Simulation summary

Compound & Space group & Method & Formation energy per atom [eV atom⁻¹] \\
\hline
MgZnHf4O10 & Amm2, no. 38 & MACE-MPA-0 (machine-learned potential) & -3.31 \\